crystal; system; theory; remark; EB(Ga 2p) − ⟨EB(Ga 2p, defect-free film)⟩ [eV]
non-crystalline Ga-Zn oxide of metal composition Ga:Zn = 5:1; "Ga atom (neighbours O at 1.79, 1.83 and 1.83 Å; H at 1.59 Å; nearest metal Ga at 3.08 Å; 1.59 Å from the defect) at an O vacancy with two H 2.7 and 4.2 Å away (charge +2; as one H on metal and a hydroxyl; the missing O was bonded to 3 Ga; the metals nearest to the vacant site are Ga at 2.0 Å, Ga at 2.1 Å, Ga at 2.4 Å, Ga at 2.8 Å and Ga at 3.4 Å)"; LAK ΔSCF on r2SCAN geometries; "not checked against measurements; a learned potential made the glass; without the cell's charged background, about 0.2 eV higher per unit of positive charge"; 0.06
amorphous In-Ga-Zn oxide (In:Ga:Zn = 1:3:6); "Ga atom (with a share of the trapped electrons; neighbours O at 1.87, 1.89 and 2.01 Å; nearest metal Zn at 2.66 Å; 1.46 Å from the defect) at an O vacancy with one H 2.3 Å away (charge -1; as H on metal; the missing O was bonded to 1 Ga and 3 Zn; the metals nearest to the vacant site are Ga at 1.5 Å, Zn at 1.7 Å, Zn at 1.7 Å, Zn at 2.6 Å and In at 3.4 Å)"; LAK ΔSCF on r2SCAN geometries; "not checked against measurements; a learned potential made the glass; metals trap two of the electrons, and in HSE06 such forms are almost never as stable as charge +1; without the cell's charged background, about 0.2 eV higher per unit of positive charge"; -0.42